DFT-LDA run on GeSi3C3Sn (P3m1), +2% biaxial strain in the (0001) plane, other dimensions held finished: average DOS within approximately ±0.4 eV of the Fermi level = 0.133 states/eV per atom
GGA-PBE run on Ca1 S8 Ti4 (R-3m) finished: average DOS within approximately ±0.4 eV of the Fermi level = 0.464 states/eV per atom
PBE+D3(BJ) run on Ga4 K4 S1 Se7 (P3m1) finished: average DOS within approximately ±0.4 eV of the Fermi level = 0.900 states/eV per atom
GGA-PBE run on C1 Hf4 N2 (F222) finished: average DOS within approximately ±0.4 eV of the Fermi level = 0.479 states/eV per atom
GGA-PBE run on Zr3TiN2 (Pm), +2.4% biaxial strain in the (010) plane finished: average DOS within approximately ±0.4 eV of the Fermi level = 0.548 states/eV per atom
GGA-PBE run on Mn5 Nb5 Si6 (P31m), at 2 GPa finished: average DOS within approximately ±0.4 eV of the Fermi level = 0.796 states/eV per atom, spin polarization around the Fermi energy = -6.37 %, largest atomic spin magnetic moment = 2.594 Bohr magnetons
GGA-PBEsol run on Mn1 Se1 Te1 (P2_1/c), +2.4% uniaxial strain along [001] finished: average DOS within approximately ±0.4 eV of the Fermi level = 0.659 states/eV per atom, spin polarization around the Fermi energy = 9.47 %, largest atomic spin magnetic moment = 3.283 Bohr magnetons, stress along the uniaxial loading direction (positive for tension) = 3.512 GPa
GGA-PBEsol run on O8 Ti2 V1 W1 (C222), +3.6% uniaxial strain along [010], other dimensions held finished: average DOS within approximately ±0.4 eV of the Fermi level = 0.541 states/eV per atom, spin polarization around the Fermi energy = 52.83 %, largest atomic spin magnetic moment = 1.723 Bohr magnetons, energy difference ΔE with respect to the unstrained lattice = 3.276 meV atom⁻¹, stress along the uniaxial loading direction (positive for tension) = 3.226 GPa
GGA-PBEsol run on Fe3Pt2Pd3Ag4 (P2/m) (remark: not the ground state) finished: average DOS within approximately ±0.4 eV of the Fermi level = 0.873 states/eV per atom, spin polarization around the Fermi energy = -65.44 %, largest atomic spin magnetic moment = 3.206 Bohr magnetons
DFT-LDA run on Fe2PtCo (Pmm2) finished: average DOS within approximately ±0.4 eV of the Fermi level = 1.127 states/eV per atom, spin polarization around the Fermi energy = -27.95 %, largest atomic spin magnetic moment = 2.676 Bohr magnetons
GGA-PBEsol run on S3 W1 (P6/mmm) finished: average DOS within approximately ±0.4 eV of the Fermi level = 0.519 states/eV per atom, Hill-averaged shear modulus GH = 41.70 GPa, VRH-averaged elastic modulus E = 106.3 GPa, C11 = 163.5 GPa, C12 = 38.36 GPa, C13 = 22.12 GPa
BLYP run on Fe2 Mn1 Ni9 (Cmmm), +1.6% biaxial strain in the (001) plane finished: average DOS within approximately ±0.4 eV of the Fermi level = 0.770 states/eV per atom, spin polarization around the Fermi energy = -41.02 %, largest atomic spin magnetic moment = 3.162 Bohr magnetons
r²SCAN+rVV10 run on Te2 W1 (Pmn2_1) finished: average DOS within approximately ±0.4 eV of the Fermi level = 0.250 states/eV per atom
DFT-LDA run on Ti6AlInC2 (Pmma), +1.5% biaxial strain in the (100) plane finished: average DOS within approximately ±0.4 eV of the Fermi level = 0.705 states/eV per atom
r²SCAN run on Nb1 Ru2 Si2 Zr1 (Pm), at 2 GPa finished: average DOS within approximately ±0.4 eV of the Fermi level = 0.565 states/eV per atom
r²SCAN run on Co7 Ge6 Zr4 (Im-3m) finished: average DOS within approximately ±0.4 eV of the Fermi level = 0.436 states/eV per atom
GGA-PBEsol run on O5 Sb1 W1 (Pnma) finished: average DOS within approximately ±0.4 eV of the Fermi level = 0.239 states/eV per atom
PW91 run on Ag5 Ni4 Sn3 (P3m1), on the lattice of Ni4Cu5Sn3 finished: average DOS within approximately ±0.4 eV of the Fermi level = 0.405 states/eV per atom
GGA-PBE run on N4 Nb3 Ta1 (C2), C2 order with 44% unlike pairs finished: average DOS within approximately ±0.4 eV of the Fermi level = 0.108 states/eV per atom
r²SCAN run on Ta3AlC2 MAX phase, +1% biaxial strain in the (0001) plane finished: average DOS within approximately ±0.4 eV of the Fermi level = 0.210 states/eV per atom
LDA+SOC run on AuAg2CuIn12 (Pmm2) finished: average DOS within approximately ±0.4 eV of the Fermi level = 0.357 states/eV per atom
GGA-PBEsol run on rhombohedral Bi (remark: doubtful) finished: average DOS within approximately ±0.4 eV of the Fermi level = 0.168 states/eV per atom
r²SCAN run on Hg1 S1 Te4 (Pmmn) (remark: doubtful) finished: average DOS within approximately ±0.4 eV of the Fermi level = 0.479 states/eV per atom
DFT-LDA run on Mg3CuO4 (Pm-3m) finished: average DOS within approximately ±0.4 eV of the Fermi level = 0.167 states/eV per atom